DFT results

S interstitial migration in quartz (SiO2) (#154) (path: the lowest for long-range travel along one line, charge -2) was studied in PBEsol (remark: a rival form or path lies close; not checked against measurements), where its lowest principal component of the activation elastic dipole tensor, transition state minus the orientation average of the ground state (positive if the crystal expands) equals -4.2 eV, its second-largest eigenvalue of the migration dipole tensor P_sad − ⟨P_gs⟩, ground state averaged over its orientations, positive sign for dilation equals 0.8 eV and its largest principal value of the saddle-point elastic dipole tensor relative to the orientationally averaged ground-state dipole tensor (positive for lattice expansion) equals 2.2 eV.
Within transition-state theory on PBE0-D3(BJ), the gas-phase reaction MgH2 + NH3 → MgH(NH2) + H2 (remark: not checked against measurements; the barrier from the reactants' complex may be much higher) is found to have a log10(k′/s⁻¹), with k′ the pseudo-first-order rate constant at 100 Pa co-reactant and 200 °C of 3.8, a log10(k′/s⁻¹), with k′ the pseudo-first-order rate constant at 100 Pa co-reactant and 300 °C of 3.9 and a log10(k′/s⁻¹), with k′ the pseudo-first-order rate constant at 100 Pa co-reactant and 400 °C of 4.0.
Within B2GP-PLYP-D3(BJ)//ωB97X-D3(BJ), dissociative electron ionisation of an isolated FeO molecule (products: Fe, O⁺, 2 e⁻) (remark: not checked against measurements) is found to have a thermochemical onset at 0 K of 17.01 eV.
An In atom (with a share of the trapped electrons; neighbours O at 2.16, 2.23, 2.34 and 2.62 Å; nearest metal Zn at 2.73 Å; 3.13 Å from the defect) at interstitial H (charge -1; as a hydroxyl; nearest metals Zn at 2.4 Å, Ga at 2.6 Å, Ga at 2.7 Å, Zn at 3.0 Å and Ga at 3.0 Å) in amorphous In-Ga-Zn oxide (In:Ga:Zn = 1:1:2) was studied in HSE06 ΔSCF on r2SCAN geometries (remark: not checked against measurements; a learned potential made the glass; metals trap two of the electrons, and in HSE06 such forms are almost never as stable as charge +1; without the cell's charged background, about 0.2 eV higher per unit of positive charge), where its In 3d XPS binding energy shift vs. the mean over In atoms in the defect-free film equals -0.24 eV.
the reaction CHNH* → CNH* + H* on Mo/Si-terminated tetragonal MoSi2(110) was studied in RPBE//rev-vdW-DF2 (remark: a much lower path may exist), where its E_a from the adsorbed reactant equals 1.30 eV.
Within RPBE on r2SCAN geometries, dissolved Na in Ti5Si3 (#193) (rich limits set by the pure elements or spontaneous vacancies, ignoring other compounds) (remark: the same calculation in r2SCAN missed its lab check) is found to have an activation energy for Ti-vacancy-mediated diffusion at equilibrium under Ti-rich conditions, referenced to the most stable site of 5.08 eV and a Q (V_Ti mechanism, equilibrium, Si-rich, from the most stable site) of 3.88 eV.
Cu diffusion via vacancies in NiAl (#221) (on Ni's site, paired with a vacancy of Ni, rich limits set by the pure elements or spontaneous vacancies, ignoring other compounds) was studied in optB86b-vdW on r2SCAN geometries (remark: the same calculation in r2SCAN missed its lab check; an upper bound; diffusion in real samples may be far faster), where its activation energy of diffusion with equilibrium vacancies, Ni-rich equals 3.57 eV and its activation energy of diffusion with equilibrium vacancies, Al-rich equals 2.51 eV.
Within r2SCAN, F trapped at a vacancy in Al (#225) (F next to 3 Al) is found to have a shortest fluorine-aluminum distance of 1.95 Å and an off-centre distance of fluorine from the closest ideal aluminum site (vacated) of 1.55 Å.
Within LDA, MoS2 (4 layers, AbA BcB CaC BcB from bottom to top) (sites lettered from the bottom, anions in capitals) (remark: not checked against measurements) is found to have a change in average atomic-site electrostatic potential from layer 1 to layer 2 (numbered from the bottom up) of -68.5 mV, a change in average atomic-site electrostatic potential from layer 2 to layer 3 (numbered from the bottom up) of -80.5 mV and a change in average atomic-site electrostatic potential from layer 3 to layer 4 (numbered from the bottom up) of 66.2 mV.
Cr replacing Ga in wurtzite GaN (#186) (charge 0, spin 3/2, about C1 symmetry, nucleus: Ga with 4 N at 1.94 to 1.96 Å, 3.21 Å from the atom with the most spin) was studied in r2SCAN on HSE06 geometries, where its ⁶⁹Ga quadrupole coupling constant equals -3.21 MHz and its spin density integrated over the atom's Voronoi cell equals 0.009 electrons.
Within transition-state theory on rev-vdW-DF2//r2SCAN+rVV10, the reaction Hf(NEtMe)4 → Hf(NEtMe)3* + NEtMe* (with further changes of bonds; Hf(NEtMe)4 = tetrakis(ethylmethylamido)hafnium) on hydroxylated m-ZrO2(-111) surface (4.5 bridging OH/nm²) (1.33 nm² cell, gas at 10 Pa) (remark: this method missed its lab check on sticking probabilities; a higher saddle may lie on the way; an upper limit; includes a rearrangement of the surface; no saddle was found; other bonds change too) is found to have a log10(net TOF / s⁻¹) at 150 °C, without competing reactions of 4.1, a log10(net TOF / s⁻¹) at 250 °C, without competing reactions of 4.1, a log10(net TOF / s⁻¹) at 350 °C, without competing reactions of 4.0 and a log10(net TOF / s⁻¹) at 450 °C, without competing reactions of 4.0.
the gas-phase dissociative ionization e⁻ + Zr(OMe)4(NH3) → Zr(OMe)4⁺ + NH3 + 2 e⁻ was studied in B2GP-PLYP-D3(BJ)//ωB97X-D3(BJ) (remark: not checked against measurements), where its thermochemical onset at 0 K equals 9.58 eV.
polar orthorhombic ZrO2 (space group 29) with cation-site Y at 6.25% and compensating O vacancies on 1.56% of the O sublattice ((001) film at -2% biaxial strain, one quasi-random Zr30Y2O63 cell, single domain, axis 1 the long one and 3 along the polarization as counted from fluorite) was studied in r2SCAN+rVV10 (remark: not checked against measurements), where its elastic constant C44 equals 85 GPa, its elastic constant C55 equals 86 GPa and its elastic constant C66 equals 128 GPa.
a thermal ALD recipe for RuAl that doses RuO4, Al(N(CH3)2)3 and H2 in that order onto the Al-terminated RuAl(100) substrate (doses: 10 Pa for 2 s then 100 Pa for 10 s then 100 Pa for 10 s, with 5 s purges) was studied in a mean-field microkinetic model on RPBE//rev-vdW-DF2 (worse than guessing on published processes) (remark: this model missed its lab check; saturation is unsure, as dense layers rebuild the surface; no growth of RuAl, with solid Al2O3 favoured; that may be false, as this functional puts deposition too far uphill; the co-reactant alone keeps depositing its own metal), where its net areal density of Al atoms added per cycle at 200 °C equals 0.00 atoms/nm², its net areal density of Ru atoms added per cycle at 200 °C equals 0.00 atoms/nm², its net areal density of Al atoms added per cycle at 400 °C equals 0.00 atoms/nm² and its net areal density of Ru atoms added per cycle at 400 °C equals 0.00 atoms/nm².
(cyclopentadienyl)tris(dimethylamido)hafnium adsorbed on a full inhibitor layer of benzotriazole (bound by benzotriazole → C6H4N3* + ½ H2; 4.7 per nm²), less one molecule per cell, on clean (111) surface of copper (1.48 nm² cell, gas at 10 Pa) was studied in transition-state theory on r2SCAN+rVV10 (remark: not checked against measurements; with estimated vibrations), where its lg θ_eq for molecular adsorption at 250 °C, with no reactions considered equals -8.1.
Within RPBE//rev-vdW-DF2, iodine transfer from adsorbed SiI3CH3 to the Si-terminated TiSi(210) surface (b < c < a setting) to form adsorbed SiI2CH3 (remark: the saddle is mainly another motion than the bond's breaking; the top lies below the separated reactants or products) is found to have an E_a,app (from the gas-phase reactant) of -0.35 eV.
the gas-phase protolysis TiCpCl3 + CH3OH → Ti(CH3O)CpCl2 + HCl was studied in ωB97X-D3(BJ), where its S(products) − S(reactants) at 298 K and 1 bar equals -24.7 J/(mol K) and its zero-point energy correction to the reaction enthalpy equals -10.3 kJ/mol.
Within r2SCAN + T-matrix and Boltzmann transport, Ni in an interstitial position in wurtzite AlN (#186) (neutral, 1e20 defects/cm³, averaged over directions) (remark: this method missed its lab check) is found to have a κ_lat(200 K) of 222 W/m·K, a κ_lat(400 K) of 118 W/m·K and a κ_lat(600 K) of 83.1 W/m·K.
the fcc Rh(111) / Rh2Si-terminated MnP-type RhSi(101) junction (listed from the bottom up, matched at 12:3 surface cells, strained by up to 2.4%, close-packed rows parallel) was studied in r2SCAN (remark: an idealized interface), where its interface interlayer spacing, Rh below, RhSi above equals 2.43 Å, its minimum Rh–Si distance across the lower Rh/upper RhSi interface equals 2.27 Å and its shortest Rh-Rh distance (between the lower Rh and the upper RhSi) equals 2.64 Å.
Within optB86b-vdW, a bilayer van der Waals heterostructure of ZrS2 on GaSe in the antiparallel AbbA CbA configuration (sites lettered from the bottom, anions in capitals, strained to a common lattice) (remark: not checked against measurements) is found to have a calculated VBM–CBM gap of 0.60 eV.
An In atom (bonded to 4 O and 1 H; to 5 O without the defect; 2.02 Å from the defect) at interstitial H (charge -1; as H on metal; nearest metals In at 1.8 Å, In at 2.0 Å, Ga at 2.8 Å, Zn at 3.3 Å and Zn at 3.4 Å) in In-Ga-Zn oxide (amorphous, 4:2:3 metal atomic ratio) was studied in r2SCAN (remark: not checked against measurements; a learned potential made the glass; usually not the lowest form at this charge; includes a lasting rearrangement of the glass; without the cell's charged background, about 0.2 eV higher per unit of positive charge; with the core hole its sign may differ), where its initial-state In 1s binding energy relative to the average for indium in the defect-free film equals 0.05 eV and its initial-state In 1s core-level binding energy shift relative to the same atom in the defect-free structure equals 0.26 eV.
Within PBEsol, Al on Ni's site paired with one Ni vacancy in Ni5Al3 (Cmmm) (with the a axis shorter than b) (remark: the same calculation in r2SCAN missed its lab check on diffusion in compounds) is found to have an effective energy of formation of the defect at 300 °C, stoichiometric crystal of 1.38 eV.
Mg on Si's site at the Frank partial of interstitial type in Si (#227) (Burgers vector 1/3⟨111⟩, line along ⟨110⟩, fault plane (111), core structure: 5/7 ring, with every atom fourfold, one defect per 15.4 Å of line) was studied in HSE06 on r2SCAN geometries (remark: the same calculation in r2SCAN missed its lab check), where its binding energy to the dislocation (positive = attractive) for a mid-gap Fermi level, charge state 0 at the core and -1 in the bulk equals 2.72 eV and its binding energy to the dislocation in charge state 0 (positive = attractive) equals 2.85 eV.
Within ωB97M-V/SMD//B3LYP-D4 with no outer waters, the aqueous equilibrium [Cd(H2O)7]²⁺ + C6H5O7³⁻ ⇌ [Cd(C6H5O7)(H2O)5]⁻ + 2 H2O (ligand, in any protonation state: citrate) (remark: this method missed its lab check; the method's mean absolute error on like measurements is 8.1 log units) is found to have a log10 K_assoc at T = 25 °C of 15.2 and a standard Gibbs free energy of reaction at 25 °C of -86.9 kJ/mol.
Within r2SCAN+rVV10//rev-vdW-DF2, Ir(cyclo[C(CH2)CHCHCHCH])(chd) adsorbed on Ir(211) (chd: 1,3-cyclohexadiene) (remark: the same calculation in rev-vdW-DF2 missed its lab check; a pose with a barely broken bond is lower; some starts fell apart, so it may be short-lived) is found to have a ΔE_f (vs. Ir(s), CH4(g), H2(g)) of 9.16 eV.
An O atom (of a hydroxyl; neighbours Zn at 1.92 Å (which has 4 O), In at 2.28 Å (6 O), In at 2.33 Å (5 O); H at 0.991 Å; 0.99 Å from the defect) at interstitial H (charge -1; as a hydroxyl; nearest metals Zn at 2.4 Å, Zn at 2.5 Å, In at 2.6 Å, In at 2.8 Å and In at 3.0 Å) in In-Ga-Zn oxide (amorphous, 2:1:1 metal atomic ratio) was studied in r2SCAN (remark: not checked against measurements; a learned potential made the glass; metals trap two of the electrons, and in HSE06 such forms are almost never as stable as charge +1; without the cell's charged background, about 0.2 eV higher per unit of positive charge; with the core hole its sign may differ), where its initial-state O 1s binding energy relative to the average for oxygen in the defect-free film equals 0.68 eV and its initial-state O 1s core-level binding energy shift relative to the same atom in the defect-free structure equals -0.35 eV.
Zr(NMe2)4 adsorbed on hydroxylated anatase TiO2(001), with 4.7 terminal OH per nm² (coverage 0.78 per nm², intact) was studied in RPBE-D3//r2SCAN+rVV10 (remark: not checked against measurements; the real surface's reconstruction is left out; at best metastable, as a reacted form is lower in r2SCAN+rVV10), where its adsorption energy E_ads (negative = exothermic) equals -1.66 eV.
P replacing O in α-TeO2 was studied in HSE06 (remark: an unsure finite-size correction; the host's gap may be too narrow; not checked against measurements), where its (5+/4+) level relative to the valence band maximum equals 2.12 eV and its (5+/4+) level's depth below the conduction band minimum equals 2.09 eV.
Within binary-encounter-Bethe (BEB) theory on Hartree-Fock orbitals with an ωB97M-V threshold, gaseous Ir(OH) (name: hydroxoiridium) (remark: not checked against measurements; its ionization threshold is unsure; Hartree-Fock's electronic state may differ from DFT's) is found to have a rate coefficient for ionization by electron impact (Maxwell–Boltzmann distribution, k_BT_e = 2 eV) of 3.5e-16 m³/s, a rate coefficient for ionization by electron impact (Maxwell–Boltzmann distribution, k_BT_e = 3 eV) of 2.4e-15 m³/s, a rate coefficient for ionization by electron impact (Maxwell–Boltzmann distribution, k_BT_e = 5 eV) of 1.4e-14 m³/s and a rate coefficient for ionization by electron impact (Maxwell–Boltzmann distribution, k_BT_e = 10 eV) of 6.3e-14 m³/s.
Within PBEsol (partly with r2SCAN force constants) + T-matrix and Boltzmann transport, Mn replacing Ga in zinc-blende GaAs (charge -1, 5 unpaired electrons, no free-carrier scattering, 1e20 defects/cm³) (remark: the same calculation in r2SCAN missed its lab check on dopants that give free carriers; the defect's scattering is probably a little low; leaves out scattering by the defect's spin or reorientation) is found to have an average rate of phonon scattering by defects at 0.5 THz of 0.038 ns⁻¹, an average rate of phonon scattering by defects at 1 THz of 0.88 ns⁻¹, an average rate of phonon scattering by defects at 1.5 THz of 13 ns⁻¹, an average rate of phonon scattering by defects at 2 THz of 47 ns⁻¹, an average rate of phonon scattering by defects at 3 THz of 35 ns⁻¹ and an average rate of phonon scattering by defects at 4 THz of 3.9 ns⁻¹.
Within PBE0-D3(BJ)/SMD//B3LYP-D4, the wet-etch step in which aqueous F⁻ breaks the Si-O bond of the SiO2 cluster model Si(OH)2F-OSiH3 (3 further explicit waters, etchant at 1 mol/L, associative path) (remark: this method missed its lab check) is found to have a ΔG‡ at 25 °C (maximum rise in G from the reactants or any prior minimum) of 58.6 kJ/mol and a log10 of the Eyring rate constant per bond (s⁻¹) at 25 °C and 1 M etchant of 2.5.
VO3 (C2/m) was studied in optB88-vdW//rev-vdW-DF2 (remark: not checked against measurements; has imaginary modes; open d shells are described poorly without a U), where its Δ_fH at T = 298 K, harmonic, referenced to V(s) + O2(g) at p(O2) = 1 bar equals -2.128 eV/atom.